First-principles data

the reaction CH2CH* → CH2* + CH* on Al-terminated Ni2Al3(10-11) was studied in RPBE//rev-vdW-DF2 (remark: not checked against measurements), where its reaction energy at infinite separation of the adsorbed species equals -1.32 eV.
Within optB88-vdW//rev-vdW-DF2, the cleavage of CC(O)CHC(CF)O* into CC(O)CHC(C)O* and F* on Al/Cu-terminated η2-CuAl(001) (setting with b shortest and a longest) (remark: not checked against measurements; the surface itself rearranges) is found to have a reaction energy at infinite separation of the adsorbed species of -2.17 eV.
the CoSi2(110) surface reaction SiH3N(C(CH3)(NCH(CH3)2))(CH(CH3)2) → iPr-amd + SiH3 (Co/Si termination, all species adsorbed) (iPr-amd: N,N'-diisopropylacetamidinate) was studied in optB88-vdW//rev-vdW-DF2 (remark: not checked against measurements; a lower, chelated state may have been missed), where its reaction energy at infinite separation of the adsorbed species equals -1.56 eV.
the reaction H2O* → OH* + H* on Ir(211) precovered with 14.6 F per nm² (1.09 nm² cell) was studied in RPBE//rev-vdW-DF2 (remark: not checked against measurements; the layer rearranges into a lower form than its reference; the layer rearranges into a higher form than its reference, and a lower one may exist; the layer has a lower arrangement that the search missed), where its reaction energy at infinite separation of the adsorbed species equals 2.32 eV.
Within RPBE//rev-vdW-DF2, the surface reaction NH3* + I* → NH2* + HI* on an Mo/Si-terminated tetragonal MoSi2(110) slab (remark: not checked against measurements) is found to have a reaction energy at infinite separation of the adsorbed species of 1.40 eV.
Within r2SCAN+rVV10//rev-vdW-DF2, SiBrCl* scission to SiCl* + Br* on Si-terminated ZrSi2 (021) (axis convention c < a < b) (remark: not checked against measurements) is found to have a reaction energy at infinite separation of the adsorbed species of -0.99 eV.
the reaction Ti(CH3)Cl3* + AlH2* → Ti(CH3)Cl2* + AlH2Cl* on the Al-terminated Al3Ti(110) surface was studied in rev-vdW-DF2 (remark: this method puts whole depositions too far uphill), where its reaction energy at infinite separation of the adsorbed species equals 0.10 eV.
The reaction C=C + HBr → C(Br)-CH of one molecule with one C=C bond in a-C:H network whose H atomic fraction is 36% (represented by C96H54) (at one 1.34 Å bond picked as typical, with the attacked C bonded to 1 H and 2 C, and the double bond's other C to 3 C at angles of 113° and 127° to the bond) was studied in PBE0-D3(BJ) on r2SCAN+rVV10 geometries (remark: the same calculation in r2SCAN+rVV10 missed its lab check on reaction energies; the glass is a bond-switching model), where its reaction energy relative to the gas-phase molecule and the pristine glass (negative = exothermic) equals 0.41 eV.
SiHCl3* → SiHCl2* + Cl* on Co/Si-terminated CoSi(100) with 8.5 Cl per nm² already adsorbed (simulation cell of 1.17 nm² in the surface plane) was studied in r2SCAN+rVV10//rev-vdW-DF2 (remark: not checked against measurements; the surface itself rearranges; the layer rearranges into a higher form than its reference, and a lower one may exist; the energy of spin polarization is rev-vdW-DF2's; the slab's lower magnetic state isn't used), where its reaction energy at infinite separation of the adsorbed species equals 2.22 eV.
Within optB88-vdW//rev-vdW-DF2, the conversion of surface-bound Al(CH3)3 and RhCl(CO)2 into surface-bound Al(CH3)3Cl and Rh(CO)2 on Rh(100) (remark: this method puts whole depositions too far uphill) is found to have a reaction energy at infinite separation of the adsorbed species of 0.72 eV.
Within rev-vdW-DF2, the dissociation of adsorbed CH3NCH2 into adsorbed CH2NCH2 and H on Pt(111) (remark: not checked against measurements) is found to have a reaction energy at infinite separation of the adsorbed species of 0.02 eV.
Within HSE06-D3(BJ)//r2SCAN+rVV10, the reaction O-SiH2Cl* + H2O → O-SiH2(OH)* + HCl (co-reactant's ligand exchange; following O-H* + SiH2Cl2 → O-SiH2Cl* + HCl; the grafted Si is bonded to one O of the surface) on OH-covered a-InGaZnO4 with 6.9 OH nm⁻² (1.16 nm² slab cell) (remark: not checked against measurements; one patch of a glass that a learned potential made; other bonds change too) is found to have an E_rxn (separated products vs. separated reactants) of 0.04 eV, a reaction energy to the adsorbed product state, referenced to the separated reactants, before desorption of -0.16 eV and a desorption energy E_des (gaseous product) of 0.20 eV.
Within PBE0-D3(BJ) on r2SCAN+rVV10 geometries, the reaction P-O + CH3OH → P-OCH3 + H-O of one molecule with one P-O bond in P-doped silica glass (PSG, atomic P/Si = 1/8, Si32P4O74 supercell) (a single 1.59 Å bond, picked for its low product energy, between the attacked P (bound to 4 O) and the leaving O (bound to 2 P, bond angle 132°)) (remark: the same calculation in r2SCAN+rVV10 missed its lab check on reaction energies; the glass is a bond-switching model) is found to have a reaction energy relative to the gas-phase molecule and the pristine glass (negative = exothermic) of -0.81 eV.
Within rev-vdW-DF2, the reaction Mo(CH2CHCH2)Cp(CO)2* + O* → MoCp(CO)2* + CH2CH(CH2)O* on Mo(111) (remark: this method puts whole depositions too far uphill) is found to have a reaction energy at infinite separation of the adsorbed species of 0.64 eV.
Within optB88-vdW//rev-vdW-DF2, the elementary step CH3NC(CH3)NCH2* + * → CH3NC(CH3)NCH* + H* on NiAl(100) with Al termination (remark: not checked against measurements) is found to have a reaction energy at infinite separation of the adsorbed species of 0.42 eV.
The reaction Si-Si + HCl → Si-Cl + H-Si of one molecule with one Si-Si bond in H12Si108 model of a-Si:H with 10% H (at one 2.43 Å bond picked for a low product, with the attacked Si bonded to 4 Si, and the leaving Si to 4 Si at angles of 62°, 91° and 119° to the bond) was studied in rev-vdW-DF2 on r2SCAN+rVV10 geometries (remark: the same calculation in r2SCAN+rVV10 missed its lab check on reaction energies; a learned potential made the glass; some cells of the glass have a lower form; the molecule falls apart with no barrier), where its reaction energy relative to the gas-phase molecule and the pristine glass (negative = exothermic) equals -1.64 eV.
The reaction Nb-O + NH3 → Nb-NH2 + H-O of one molecule with one Nb-O bond in glassy Nb2O5 (site-averaged over 3 representative bonds) was studied in rev-vdW-DF2 on r2SCAN+rVV10 geometries (remark: the same calculation in r2SCAN+rVV10 missed its lab check on reaction energies; a learned potential made the glass; the search is unsure in glasses with a metal; at some sites the attacked bond doesn't fully break), where its reaction energy relative to the gas-phase molecule and the pristine glass (negative = exothermic) equals 0.41 eV.
Within rev-vdW-DF2, H loss from Ta(CH3)3(NH3)Cl2* to give Ta(CH3)3(NH2)Cl2* and H* on the N-terminated (10-11) facet of epsilon-TaN (remark: this method puts whole depositions too far uphill; a bond is so stretched that an adsorbate may be little more than its pieces; a pose with a barely broken bond is lower) is found to have a reaction energy at infinite separation of the adsorbed species of -0.49 eV.
Within optB88-vdW//rev-vdW-DF2, cyclo[C(CF3)CHC(CF3)OSiHO]* + * → cyclo[C(CF3)CHC(CF3)OSiO]* + H* over Cu(111) (remark: not checked against measurements) is found to have a reaction energy at infinite separation of the adsorbed species of 0.38 eV.
the reaction Al(N(CH3)2)3Br* → Al(N(CH3)2)2Br* + N(CH3)2* on Al-terminated D023-ZrAl3(110) was studied in r2SCAN+rVV10//rev-vdW-DF2 (remark: this method puts whole depositions too far uphill), where its reaction energy at infinite separation of the adsorbed species equals -1.32 eV.
The etch step (*Si)SiF3 → *SiF + SiF2(g) (SiF2 leaving; once the site has reacted with 2 HF) on Si(110) with a monolayer of H (one on each outermost Si atom) (periodic slab with a lateral area of 1.25 nm²) was studied in rev-vdW-DF2//r2SCAN+rVV10 (remark: not checked against measurements; may include the relief of strain in an etched pit), where its reaction energy to the adsorbed products, before desorption equals 0.40 eV.
I loss from SiH3I* to give SiH3* and I* on the Si-terminated (210) facet of HfSi (axis convention b < c < a) was studied in optB88-vdW//rev-vdW-DF2 (remark: not checked against measurements), where its reaction energy at infinite separation of the adsorbed species equals -0.26 eV.
the elementary step CH3CHCH3* → CH3CCH3* + H* on the Al/Cu-terminated θ-CuAl2(101) surface was studied in rev-vdW-DF2 (remark: not checked against measurements), where its reaction energy at infinite separation of the adsorbed species equals 0.63 eV.
Within rev-vdW-DF2 on r2SCAN+rVV10 geometries, the reaction Zr-O + NH3 → Zr-NH2 + H-O of one molecule with one Zr-O bond in glassy ZrSiO4 (site-averaged over 3 representative bonds) (remark: the same calculation in r2SCAN+rVV10 missed its lab check on reaction energies; a learned potential made the glass; the search is unsure in glasses with a metal; at some sites the attacked bond doesn't fully break; at some sites it includes a lasting rearrangement of the glass) is found to have a reaction energy relative to the gas-phase molecule and the pristine glass (negative = exothermic) of 1.03 eV.